Computed values

According to r²SCAN, the (0 1 0) facet of orthorhombic LaNb2N3 (Immm) (outermost layer LaNb2N3, subsurface LaNb2N3) has a work function Φ of 2.56 eV.
According to r²SCAN, the (0 0 1) facet of orthorhombic SrCaCuGeSi2 (Fmmm) (outermost layer Ge, subsurface Cu) has a work function Φ of 4.95 eV.
According to r²SCAN, the (110) surface of BaCuSi (P213) (ending in half a plane of Ba over BaCuSi) has a work function Φ of 2.00 eV.
According to r²SCAN, the (0 0 1) facet of tetragonal Y5Mg4Pd (P4/mmm) (outermost layer Y, subsurface Mg, Y, Mg, Y and Pd) has a work function Φ of 2.98 eV.
According to r²SCAN, the (0 0 1) facet of monoclinic La3Ni2In3 (C2/m) (outermost layer La, subsurface Ni) has a work function Φ of 2.18 eV.
At the r²SCAN+rVV10 level, the (001) surface of CaMnBi2 (P4/nmm) (ending in half a plane of Bi over Ca) shows a work function Φ of 4.50 eV.
According to r²SCAN, the (10-10) facet of hexagonal V4CP2 (P-62m) (outermost layer V2CP2, subsurface V) has a work function Φ of 4.88 eV.
According to r²SCAN, the (4 0 -1) facet of monoclinic Ru4Al13 (C2/m) (outermost layer 4 Al (out of Ru2Al9), subsurface 2 Al, Al, Ru2Al5 (out of Ru2Al9) and Al) has a work function Φ of 4.15 eV.
At the r²SCAN level, the (1 0 1) facet of tetragonal CaAuGa6 (P4/mmm) (outermost layer Ga, subsurface Ga and Ga) shows a work function Φ of 4.42 eV.
According to r²SCAN, the (0 0 1) facet of tetragonal GdCoSi3 (I4mm) (outermost layer Gd, subsurface Si) has a work function Φ of 2.83 eV.
According to r²SCAN, the (1 1 0) facet of orthorhombic Mo2RuB2 (Pnnm) (outermost layer Ru, subsurface Mo) has a work function Φ of 4.15 eV.
At the r²SCAN level, the (1 0 1) facet of tetragonal UFe2Si2 (I4/mmm) (outermost layer U, subsurface Fe) shows a work function Φ of 2.45 eV.
At the r²SCAN level, the (1 1 0) facet of tetragonal TmCr4Al8 (I4/mmm) (outermost layer half a layer of Cr, subsurface 2 Al) shows a work function Φ of 4.29 eV.
At the r²SCAN+rVV10 level, the (100) surface of Nd3Au3Bi4 (I-43d) (ending in NdAu over 2 Bi) shows a work function Φ of 3.73 eV.
At the r²SCAN level, the (0 0 1) facet of Z-phase CrNbN (outermost layer N, subsurface Nb) shows a work function Φ of 2.67 eV.
At the r²SCAN level, the (110) surface of Dy2Pd2In (P4/mbm) (ending in half a plane of Dy over Pd) shows a work function Φ of 3.53 eV.